First-principles data

We ran r2SCAN on r2SCAN+rVV10 geometries on a C atom (in a molecule with no bond to the surface; bonded to H, N and C; one of 2 alike) of intact adsorbed pyrrole on a-SiO₂ functionalized with OH at 4.1 groups/nm² (coverage 0.69 per nm²) (remark: one small patch, and a learned potential made the glass; the surface is metastable, as it has a lower form) and found that its initial-state Bader charge of C (no core hole) is 0.27 e, its Bader charge on core-ionised C, counting the hole's positive charge is -0.76 e and its Bader electron gain ΔN of the adsorbate in response to core ionization (overestimates the transferred charge) is 0.07.

When the Si_{Ta} defect in B-Ta₂O₅ (space group C2/c, no. 15) is calculated with HSE06 (remark: not checked against measurements), the highest thermodynamically stable charge state is 3 e and the lowest thermodynamically stable charge state is -1 e.

We ran r²SCAN on an O atom (bonded to 2 In and 2 Zn; 3.68 Å from the defect) at an O vacancy (charge 0; the missing O was bonded to 1 Ga and 2 Zn; nearest metals Ga at 1.6 Å, Zn at 1.7 Å, Zn at 1.8 Å, In at 3.0 Å and Ga at 3.4 Å) in amorphous mixed oxide of indium, gallium and zinc in the atomic proportions 5:1:3 (remark: such values missed their lab check; a learned potential made the glass; the sign means little, as η is near 1) and found that its ¹⁷O C_Q is -3.88 MHz and its electric-field-gradient (EFG) asymmetry η is 0.93.

We ran r²SCAN on an O atom (neighbours Ga at 1.81 Å (which has 4 O), Ga at 1.86 Å (3 O), Zn at 1.98 Å (5 O); 2.92 Å from the defect) at an O vacancy (charge +1; the missing O was bonded to 2 Ga and 2 Zn; nearest metals Ga at 1.8 Å, Zn at 2.1 Å, Ga at 2.4 Å, Zn at 2.5 Å and Ga at 3.4 Å) in amorphous Ga-Zn-O with Ga:Zn = 2:1 (remark: not checked against measurements; a learned potential made the glass; this form is never the stable one in HSE06) and found that its ¹⁷O isotropic hyperfine coupling constant is -51.6 MHz, its principal value of A(¹⁷O) with the smallest magnitude is -40.9 MHz, its ¹⁷O hyperfine principal value (intermediate in magnitude) is -41.4 MHz and its largest-magnitude principal value of the ¹⁷O hyperfine tensor is -72.5 MHz.

When a single Ir adatom at a B-type step on Ir(111) with Ge in every other edge site is calculated with RPBE (remark: the same calculation in r2SCAN+rVV10 missed its lab check on barriers; the adatom is metastable, as it's lower once it enters or rearranges the surface; the added element's arrangement is assumed), the Ed on the upper terrace (hop mechanism) is 0.322 eV, the activation energy for adatom hopping along the foot of the step is 0.882 eV, the step-descent barrier by hopping, from the upper step edge is 0.611 eV, the Ehrlich–Schwoebel barrier for hopping (step-descent saddle energy minus terrace saddle energy) is -0.071 eV, the step-descent barrier by exchange, from the upper step edge is 0.129 eV and the excess energy of the exchange-descent transition state over the terrace-diffusion transition state is -0.553 eV.

When the reaction O-[C3H9Si]* + Ru(EtCp)2 → O-Ru(EtCp)* + [C3H9Si]EtCp (Ru(EtCp)2 = bis(ethylcyclopentadienyl)ruthenium) at a full inhibitor layer of (dimethylamino)trimethylsilane (bound by SiMe3(NMe2) + H* → SiC3H9* + C2H7N; 2.0 per nm²), less one molecule per cell, on β-Si3N4(0001) with 6.0 OH and 6.0 NH per nm² (1.50 nm² cell) is calculated with rev-vdW-DF2//r2SCAN+rVV10 (remark: not checked against measurements; from a constrained structure, not a true saddle; the slab has a lower form), the ETS relative to the separated reactants is 4.72 eV and the activation energy from the adsorbed state is 5.70 eV.

We ran HSE06 ΔSCF on r2SCAN+rVV10 geometries on an O atom (bonded to C, and to Hf of the surface) of intact adsorbed EtCOOH on hydroxylated monoclinic HfO2(-111), with 2.3 terminal OH and 2.3 bridging OH per nm² (coverage 0.76 per nm²) (remark: its lab check passed, but had no case like this; at best metastable, as a reacted form is lower) and found that its oxygen 1s ionisation energy referred to the adsorbate-free surface's vacuum level after calibration against a single measured line is 537.43 eV and its O 1s chemical shift referenced to the substrate's own O 1s line is 2.24 eV.

When the reaction O-H* + Ti(NMe2)4 → O-Ti(NMe2)3* + HNMe2 (Ti(NMe2)4 = tetrakis(dimethylamido)titanium) at a full inhibitor layer of butanethiol (bound by BuSH + OH* → C4H9S* + H2O; 2.7 per nm²), less one molecule per cell, on amorphous TiO₂ with 4.1 OH per 100 Å² of surface (1.46 nm² cell) is calculated with r2SCAN+rVV10 (remark: not checked against measurements; one patch of a glass that a learned potential made), the ETS relative to the separated reactants is -1.12 eV, the activation energy from the adsorbed state is 0.46 eV, the reaction energy to the adsorbed products, relative to the separated reactants is -2.15 eV and the ΔE, separated reactants → separated products is -1.55 eV.

When cyclo-[CH(SiI)CHCHCHCH] on Si-terminated NbSi₂(101̄2) is calculated with rev-vdW-DF2, the Bader net charge Q_ads is -1.55 e, the ΔΦ (after minus before adsorption) at one adsorbate per 1.53 nm² is -0.28 eV and the maximum harmonic vibrational wavenumber of the adsorbate is 3115 cm-1.

When an extra In atom in hydrogenated amorphous silicon carbonitride (SiCN:H) with 39% H (Fermi level at mid-gap) is calculated with r2SCAN+rVV10 on r2SCAN geometries (remark: not checked against measurements; the glass is a bond-switching model), the energetically favoured charge state is 1 e.

We ran vdW-DF2 on trisilylamine adsorbed on bare RuAl(110) (coverage 1.00 per nm², reacted: split into Si3NH4 (on Al and Ru) and 5 × H (on Ru), 5 Si-H bonds opened) and found that its shortest Si-Ru bond length between adsorbate and surface is 2.34 Å.

When the reaction PH2C(CH3)3(g) → PH2* + C(CH3)3* (dissociative adsorption) at two bonded surface atoms (bare Ge and bare Ge) on otherwise H-covered Ge(110) (1.36 nm² cell) is calculated with rev-vdW-DF2//r2SCAN+rVV10 (remark: not checked against measurements), the pre-reaction adsorption energy, negative when bound is -1.12 eV and the ΔE_rxn from the separated reactants to the product is -1.04 eV.